First-principles data

Task: estimate the r2SCAN result for SrCa3Cu2O6 (Cm).
Answer: CBM effective mass 2.10 m_e

Q: What does r2SCAN give for Li6MgO4 (P4_2/nmc, tetragonal)?
A: The CBM effective mass is 0.67 m_e.

Task: estimate the r²SCAN+U result for CrTiWO6 (P4_2nm, tetragonal).
Answer: CBM effective mass 1.30 m_e

Q: What does r2SCAN give for Cd(BH4)2 (P42nm)?
A: The CBM effective mass is 0.43 m_e.

Q: What does r2SCAN give for PZT 80/20 (Cm, monoclinic)?
A: The CBM effective mass is 3.20 m_e.

Task: estimate the r²SCAN+U result for LaBi4Fe5O15 (P1, triclinic).
Answer: CBM effective mass 5.90 m_e

Task: estimate the r2SCAN result for BaAg2F4 (I41/a).
Answer: CBM effective mass 0.71 m_e

Task: estimate the r²SCAN+rVV10 result for hexagonal bromide of Millon's base.
Answer: CBM effective mass 0.30 m_e

Task: estimate the r2SCAN result for gamma-Y2Si2O7 (P21/c).
Answer: CBM effective mass 0.56 m_e

Q: What does r2SCAN give for Sr3Ir2O7 (P2/c, monoclinic)?
A: The CBM effective mass is 5.30 m_e.

Q: What does r²SCAN+rVV10 give for C13H10F2N2O3 (P-1, triclinic)?
A: The CBM effective mass is 5.40 m_e.

Task: estimate the r²SCAN+rVV10 result for NaTl5Br6 (C2/m, monoclinic).
Answer: CBM effective mass 0.39 m_e

Task: estimate the r²SCAN+rVV10 result for KAgAuBr6 (P1, triclinic).
Answer: CBM effective mass 6.40 m_e

Q: What does r²SCAN+rVV10 give for Cs3HoY2Se6 (C2/m)?
A: The CBM effective mass is 0.47 m_e.

Task: estimate the r²SCAN+rVV10 result for K2Ag2GeBr6 (C2/m, monoclinic).
Answer: CBM effective mass 0.50 m_e

Q: What does r²SCAN+rVV10 give for RbNp2SbS8 (Cm, monoclinic)?
A: The CBM effective mass is 6.50 m_e.

Q: What does r²SCAN+rVV10 give for C28H26N4O4 (P-1, triclinic)?
A: The CBM effective mass is 5.90 m_e.

Task: estimate the r²SCAN+U result for Na3Y2MnO6 (C2/m).
Answer: CBM effective mass 4.40 m_e

Q: What does r²SCAN+rVV10 give for K2Bi2PaS6 (C2/m)?
A: The CBM effective mass is 1.30 m_e.

Task: estimate the r²SCAN+rVV10 result for Na2ThAs2 (P-3m1, trigonal).
Answer: CBM effective mass 0.72 m_e

Task: estimate the r2SCAN result for Ag3HgBr2F6 (C2/m, monoclinic).
Answer: CBM effective mass 1.00 m_e

Task: estimate the r2SCAN result for Li2PtTeO6 (Pnn2, orthorhombic).
Answer: CBM effective mass 2.30 m_e

Q: What does r²SCAN+rVV10 give for Ca(SCN)2·2H2O (Pnma, orthorhombic)?
A: The CBM effective mass is 2.70 m_e.

Task: estimate the r2SCAN result for cesium dihydrogen phosphate (P2_1/c, monoclinic).
Answer: CBM effective mass 0.48 m_e